DFT results

WMoS4 (P-6m2), -1.5% (0001) biaxial strain by PBE+D3(BJ) -> cell volume per atom 16.9 Å^3/atom